Simulation summary

| formula | symmetry | case | method | result |
|---|---|---|---|---|
| Zr₃CN₂ | P6̄m2, no. 187 | neutral missing carbon atom, 36-atom host supercell | DFT (PBEsol) | density of states within about 0.4 eV of the Fermi level 0.293 states/eV per atom |
| divanadium nitride (V₂N) | P4₂/mnm, no. 136 | - | DFT (PBEsol) | density of states within about 0.4 eV of the Fermi level 0.821 states/eV per atom |
| FePd₇ intermetallic | I4/mmm, no. 139 | neutral missing palladium atom (next to 2 Fe and 10 Pd), 32-atom host supercell | DFT (PBEsol) | density of states within about 0.4 eV of the Fermi level 1.125 states/eV per atom; spin polarisation near the Fermi level -15.78 %; net spin moment of the cell 20.56 μB; largest spin moment on one atom 3.355 μB |
| WTi₇Si₅Ge₃ | Pm, no. 6 | - | DFT (PBEsol) | density of states within about 0.4 eV of the Fermi level 0.630 states/eV per atom |
| AlB2-type uranium diboride | - | - | DFT (PBEsol) | density of states within about 0.4 eV of the Fermi level 0.966 states/eV per atom |
| PdAuAg₆ intermetallic | P6̄m2, no. 187 | neutral gold on the silver site (site 1 of 2), 24-atom host supercell | rMS-RPBEl | density of states within about 0.4 eV of the Fermi level 0.284 states/eV per atom |
| iridium nickel silicide Ir₃NiSi₂ | P4̄m2, no. 115 | - | HSE06 hybrid DFT | density of states within about 0.4 eV of the Fermi level 0.398 states/eV per atom |
| Zr3MoRu2Si3 | Amm2 | - | rSCAN | density of states within about 0.4 eV of the Fermi level 0.347 states/eV per atom |
| Zr4CuP | P4/mcc | neutral Cu vacancy, 24-atom cell | DFT-LDA | density of states within about 0.4 eV of the Fermi level 0.944 states/eV per atom |
| NbNi₅ intermetallic | F4̄3m, no. 216 | vanadium substituting for niobium, substituted fraction x = 1/4 | HISS | density of states within about 0.4 eV of the Fermi level 0.442 states/eV per atom |
| ZrCuSn intermetallic | P6₃mc, no. 186 | neutral missing copper atom, 36-atom host supercell | HSE06 hybrid DFT | density of states within about 0.4 eV of the Fermi level 0.300 states/eV per atom |
| Ge₂Te | P2₁/m, no. 11 | - | HSE12s+SOC | density of states within about 0.4 eV of the Fermi level 0.104 states/eV per atom |
| Hf₈C₃N₂ | C2/m, no. 12 | selenium substituting for carbon (site 2 of 2), substituted fraction x = 1/6 | r2SCAN meta-GGA | density of states within about 0.4 eV of the Fermi level 0.434 states/eV per atom |
| ordered La₃AsSe₀.₅S₁.₅ | C2/m, no. 12 | neutral interstitial sulfur, 36-atom host supercell | r2SCAN meta-GGA | density of states within about 0.4 eV of the Fermi level 0.392 states/eV per atom |
| Sc₄WRu₅ intermetallic | P4/mmm, no. 123 | neutral scandium on the tungsten site, 40-atom host supercell | r2SCAN meta-GGA | density of states within about 0.4 eV of the Fermi level 0.569 states/eV per atom |
| ZrTiSe4 | P2/m | - | HSEsol | density of states within about 0.4 eV of the Fermi level 0.061 states/eV per atom |